First-principles data

When cubic rocksalt (B1) AlN with beryllium and hafnium substituting 12.5% and 12.5% of the cations, respectively (σ = 0, single SQS configuration, Al36Be6Hf6N48) is calculated with HSE06 on r2SCAN+rVV10 geometries (remark: the same calculation in r2SCAN+rVV10 missed its lab check), the energy relative to the wurtzite phase is 227.5 meV per formula unit.
When Nb on Al's site in InAl3P4 [P-43m] (an ordered alloy) is calculated with r2SCAN with HSE06 band edges, the zero phonon line (electron capture at charge +1) is 1.29 eV, the relaxation energy (electron capture at charge +1) is 0.13 eV, the mean phonon energy (electron capture at charge +1) is 38 meV, the lower bound on the Huang Rhys factor (electron capture at charge +1) is 3.5, the classical barrier to nonradiative capture (electron capture at charge +1) is 2.49 eV and the emission width at 300 K (electron capture at charge +1) is 0.21 eV.
We ran optB88-vdW//rev-vdW-DF2 on the reaction Ni(CH2CHCH2)(Cp)* → Ni(CH2CHCH)(Cp)* + H* on Ni/Si-terminated NiSi(111) precovered with 7.8 Ni per nm² (in-plane cell area 1.16 nm²) (remark: the same calculation in rev-vdW-DF2 missed its lab check on clean surfaces' barriers; the barrier may be far too high, as the path may not begin at the reactant's lowest pose) and found that its energy of the transition state relative to the gas-phase reactant is -2.63 eV.
We ran r2SCAN+rVV10 on one hydrogen atom on free-standing monolayer hexagonal BN with a six-atom pore (one missing hexagon) (where it comes down on the surface) and found that its distance from the sheet's mid-plane is 0.00 Å, its Bader charge of H is 0.47 e, its magnetic moment in the PAW sphere of H is 0.00 μB, its shortest distance from the guest H to the sheet's N is 1.02 Å, its largest displacement of an atom of the sheet is 0.29 Å and its net spin moment is 1 μB.
When an In atom (bonded to 5 O; 3.76 Å from the defect) at interstitial H (charge +1; as a hydroxyl; nearest metals Ga at 2.2 Å, Ga at 2.4 Å, Ga at 2.5 Å, In at 2.9 Å and Ga at 3.3 Å) in amorphous oxide of In and Ga in the atomic ratio 1:2 is calculated with LAK on r2SCAN geometries (remark: such values missed their lab check, which had only other elements; a learned potential made the glass), the quadrupole coupling C_Q of ¹¹⁵In is 396 MHz.
When an O atom (in HO2; bonded to O, and to C of the surface) of reacted O2 (turned into HO2 (with H from the slab, on C)) on 4H-SiC(000-1), with one H on each top C atom (coverage 1.02 per nm²) is calculated with r2SCAN ΔSCF on r2SCAN+rVV10 geometries (remark: not checked against measurements; other products may be lower), the initial-state part of the O 1s shift (relative to O bonded to 2 H in gaseous H2O) is 1.00 eV.
When CuCl adsorbed on the Cu-precovered Al-terminated θ-CuAl2(001) surface (5.5 Cu atoms/nm²) (in-plane cell area 1.46 nm²) is calculated with optB88-vdW//rev-vdW-DF2 (remark: the same calculation in rev-vdW-DF2 missed its lab check on clean surfaces; an adsorbed state may be short-lived; the layer has a lower arrangement that the search missed), the adsorption energy (negative if bound) is -3.65 eV.
When Hg_Ti in tetragonal strontium titanium trioxide [I4/mcm] (total magnetic moment 1 μB for q = -1 and 0 μB for q = -2) is calculated with HSE06 (remark: one charge is never the lowest (negative U); depends on the cell's size; may include a distortion of the host itself; such values missed their lab check), the relaxation energy (charge -1, from the geometry of charge -2) is 0.95 eV, the Huang Rhys factor (charge -1, from the geometry of charge -2) is 32, the effective phonon energy (charge -1, along the -1/-2 configuration coordinate) is 23 meV, the relaxation energy (charge -2, from the geometry of charge -1) is 1.09 eV, the Huang Rhys factor (charge -2, from the geometry of charge -1) is 36 and the effective phonon energy (charge -2, along the -1/-2 configuration coordinate) is 24 meV.
When the gas-phase addition VOCl3 + HI → V(OH)Cl3I is calculated with PW6B95-D3(BJ)//ωB97X-D3(BJ) (remark: not checked against measurements), the reaction enthalpy at 298 K is 59.1 kJ/mol.
When the gas-phase ligand-exchange TS for RuHF4 + BH3 → RuH2F3 + BH2F (quartet path, step 2 of 2) is calculated with ωB97X-V, the B-F distance (bond that the reaction forms) is 1.37 Å and the B-F Mayer bond order (bond that the reaction forms) is 0.92.
We ran HSE06 on a Si dangling bond (backed by three Si, a centre of the Pb family) with added H near the interface of Si(001) surface covered with SiO2 (at a depth of 1.0 Å in the Si from interface 1) (remark: one site in one model; a lower structure may be missing; this method missed its lab check) and found that its passivation reaction energy (negative if exothermic) exchanging atoms with H2 molecules (Fermi level at mid-gap of Si) is -1.23 eV.
We ran LAK on r2SCAN geometries on Te-site-doped CdTe (F-43m) with 2.3×10²⁰ P atoms per cm³ (1.56% of that sublattice) (neutral dopants in a periodic supercell, lattice constants fixed at the undoped r2SCAN+rVV10 values, without SOC) (remark: not checked against measurements) and found that its theoretical band gap of the undoped host is 1.410 eV.
We ran rev-vdW-DF2 on CH adsorbed on Si-terminated Mo3Si(110) precovered with 17.7 Si per nm² (1.35 nm² cell) (remark: the surface itself rearranges; an adsorbed state may be short-lived; the search may have missed a lower arrangement of the layer) and found that its shortest bond from adsorbate C to surface Si is 1.89 Å and its C-H bond length within the adsorbate is 1.10 Å.
When B diffusion into the Mo(111) surface (boron coverage 1.9 nm⁻², from the most favorable site on the surface to the most favorable one at most 2.15 Å beneath it) is calculated with BEEF-vdW + harmonic transition-state theory on rescaled rev-vdW-DF2 geometries and vibrations (remark: not checked against measurements; a whole plane shifted sideways, so it may depend on the slab's size), the log10 of the rate constant in s⁻¹ (200 °C) is -12.7, the log10 of the rate constant in s⁻¹ (300 °C) is -8.4 and the log10 of the rate constant in s⁻¹ (400 °C) is -5.4.
We ran r2SCAN on an O atom (neighbours Zn at 1.98 Å (which has 4 O), Zn at 2.08 Å (4 O), In at 2.14 Å (3 O), In at 2.21 Å (6 O); 3.0 Å from the defect) at an O vacancy holding one H (charge 0; as H on metal; the missing O was bonded to 2 In and 1 Ga; nearest metals Ga at 1.8 Å, In at 2.4 Å, In at 2.5 Å, Ga at 3.1 Å and Zn at 3.2 Å) in non-crystalline In–Ga–Zn oxide with [In]:[Ga]:[Zn] = 3:1:2 (remark: a learned potential made the glass; it may ionize in a larger cell; this form is never the stable one in HSE06) and found that its net s spin on the atom (in its PAW sphere) is 0.004 electrons and its net p spin on the atom (in its PAW sphere) is 0.043 electrons.
We ran r2SCAN+rVV10 on the reaction Zr* + 4 F* + 2 SiH4(g) → Zr vacancy + ZrH2F2(g) + 2 SiH3F(g) at a top Zr atom (originally bonded to 6 F; already out on the surface, 6.4 Å from its lattice site) on surface-fluorinated monoclinic ZrO2(-111) (F coverage: 18.0 atoms/nm²) (1.33 nm² supercell with the surface rebuilt) (remark: this method missed its lab check on which materials etch; the surface has many rebuilt forms, and lower ones may exist; the surface is metastable, as it has a lower form) and found that its overall reaction energy per atom removed is 4.85 eV.
When the reaction Ni(tmeda)Cl* → Ni(tmeda)* + Cl* on Al-terminated Ni2Al3(10-11) (tmeda: tetramethylethylenediamine) is calculated with optB88-vdW//rev-vdW-DF2 (remark: the same calculation in rev-vdW-DF2 missed its lab check), the activation barrier from the adsorbed reactant is 0.21 eV.
We ran PBEsol on platinum solute at the Σ11[1-10](113) symmetrical tilt grain boundary in face-centered cubic copper (one impurity atom per 0.85 nm²) (remark: the same calculation in r2SCAN missed its lab check) and found that its segregation energy from a substitutional site in bulk Cu (negative if bound) (most stable site) is -0.14 eV.
When a rutile cell of 16 TiO2 formula units with 1 Ti replaced with Zn and 2 H inserted interstitially (lowest-energy configuration found, relaxed to zero stress, space group P1, parent rutile axes with a ≤ b) is calculated with PBEsol (remark: not checked against measurements; the rutile cell can't hold a distortion that may lower it), the lattice constant a is 4.552 Å, the lattice constant b is 4.684 Å, the lattice constant c is 2.947 Å, the volume per formula unit is 31.42 Å³ and the largest deviation of a cell angle from 90° is 0.6 degrees.
When Ca_Ru in tetragonal Al3Ru2 [I4/mmm] (chemical potentials bounded by the elemental phases or spontaneous vacancy formation, competing compounds not considered) is calculated with RPBE on r2SCAN geometries (remark: not checked against measurements), the solution energy (Ru-rich, Ca from bulk Ca) is 3.51 eV and the solution energy (Al-rich, Ca from bulk Ca) is 1.83 eV.
When the (Hf_Si + B_Si) complex in beta-trisilicon tetranitride (charge 0, spin 1/2, about Cs symmetry, nucleus: Hf with 5 N at 1.97 to 2.62 Å, part of the defect, 2.04 Å from the atom with the most spin) is calculated with DD-PBE0 on HSE06 geometries, the net spin on the atom (in its Voronoi cell) is -0.008 electrons.
When non-crystalline In–Ga–Zn oxide with [In]:[Ga]:[Zn] = 1:2:1 (quenched structure 8, no defects) is calculated with r2SCAN ΔSCF (remark: such values missed their lab check; a learned potential made the glass), the change in the mean binding-energy difference O 1s less In 3d (relative to crystalline In2O3) is 0.24 eV, the change in the mean binding-energy difference O 1s less Ga 2p (relative to crystalline β-Ga2O3) is -0.26 eV and the change in the mean binding-energy difference O 1s less Zn 2p (relative to crystalline ZnO) is -0.29 eV.
When the splitting of the Si–Br bond in Si(SiH3)3–Br (a cluster mimicking Si after halogen-based etching) on reaction with HF under aqueous conditions (explicit solvation by 6 further H2O, 1 mol dm⁻³ etchant, by an associative mechanism) is calculated with ωB97M-V/SMD//B3LYP-D4 (remark: this method missed its lab check; rough, as its top isn't a saddle), the gas-phase electronic part of the Gibbs energy barrier at 25 °C is -29.7 kJ/mol, the continuum solvation part of the Gibbs energy barrier at 25 °C is 2.3 kJ/mol, the zero-point part of the Gibbs energy barrier at 25 °C is 8.1 kJ/mol, the thermal enthalpy part of the Gibbs energy barrier at 25 °C is 1.5 kJ/mol and the entropic (-TΔS) part of the Gibbs energy barrier at 25 °C is 51.6 kJ/mol.
When the reaction Ir(EtCp)(chd)* → Ir(cyclo[CH2CHCHCHCHCH])(EtCp)* + H* on Ir(111) precovered with 5.6 NH per nm² (1.61 nm² cell, chd: 1,3-cyclohexadiene) is calculated with RPBE//rev-vdW-DF2 (remark: the layer rearranges into a lower form than its reference; counts from the reactant's rearranged layer; the search may have missed a lower arrangement of the layer; the reactant is unbound in this method, so this means little), the activation barrier from the adsorbed reactant is 1.44 eV.
When the metathesis reaction SiH2I2 + Al(C2H5)3 → SiH2ICH2CH3 + Al(C2H5)2I in the gas phase is calculated with ωB97M-V//ωB97X-D3(BJ), the Eckart tunneling factor at the highest transition state (100 °C) is 1, the Eckart tunneling factor at the highest transition state (200 °C) is 1, the Eckart tunneling factor at the highest transition state (300 °C) is 1 and the Eckart tunneling factor at the highest transition state (400 °C) is 1.
We ran r2SCAN+rVV10 on a cluster of 6 antimony atoms on a bare (10-10)-oriented wurtzite ZnO substrate (no reaction with the surface) (remark: this method missed its lab check; a larger cell may hold a lower, longer shape; the flat form isn't level) and found that its energy of the heaped or upright form less the flat-lying form is 0.01 eV.
When perovskite BaZrO3 with 1 Mg and 2 Ta both substituting for Zr per 8 formula units (minimum-energy configuration among those sampled, fully optimized, P4/mmm symmetry, a ≤ b ≤ c in pseudocubic notation) is calculated with r2SCAN+rVV10 (remark: not checked against measurements; its symmetry isn't settled), the lattice constant a is 4.142 Å, the lattice constant b is 4.161 Å, the lattice constant c is 4.161 Å, the volume per formula unit is 71.71 Å³ and the mean bond angle at the anions that join octahedra is 180.0 degrees.
We ran optB88-vdW//rev-vdW-DF2 on the reaction CH3N(CH)CH* → CH3NCH* + CH* on Pt(111) (remark: the same calculation in rev-vdW-DF2 missed its lab check) and found that its activation barrier from the adsorbed reactant is 1.09 eV.
When a suspended 0.64 nm diameter [2-1-10]-oriented nanowire of hexagonal rhenium [P6_3/mmc] (6 atoms in one repeat length) is calculated with r2SCAN (remark: not checked against measurements), the excess energy over the bulk crystal (0 K) is 2.033 eV/atom and the excess energy per nominal surface area (0 K) is 3.54 J/m².
When SiMe4 adsorbed on bare InP(110) (coverage 0.68 × 10¹⁴ cm⁻², molecular state) is calculated with HSE06-D3//r2SCAN+rVV10 (remark: the same calculation in r2SCAN+rVV10 missed its lab check), the adsorption energy (negative if bound) is -0.68 eV.
We ran PBEsol on r2SCAN geometries on beryllium impurity atoms dissolved in hexagonal niobium disilicide [P6_222] (chemical potentials bounded by the elemental phases or spontaneous vacancy formation, competing compounds not considered) (remark: the same calculation in r2SCAN missed its lab check) and found that its equilibrium activation energy of diffusion by Si vacancies, from its most stable site (Nb-rich) is 2.74 eV and its equilibrium activation energy of diffusion by Si vacancies, from its most stable site (Si-rich) is 3.73 eV.
When the (Vac_P + Mg_Ga) complex in zincblende gallium monophosphide (ground-state configuration in each charge state) is calculated with HSE06 (remark: not checked against measurements), the transition level above the valence band top at a hydrostatic volume change of -1.5% (-1/-2) is 1.594 eV, the transition level above the valence band top at a hydrostatic volume change of +1.5% (-1/-2) is 1.636 eV, the transition level above the valence band top at -2% biaxial strain in the (001) plane in the most favourable orientation (-1/-2) is 1.367 eV, the transition level above the valence band top at +2% biaxial strain in the (001) plane in the most favourable orientation (-1/-2) is 1.447 eV, the transition level above the valence band top at -1% strain under uniaxial stress along [110] in the most favourable orientation (-1/-2) is 1.508 eV and the transition level above the valence band top at +1% strain under uniaxial stress along [110] in the most favourable orientation (-1/-2) is 1.568 eV.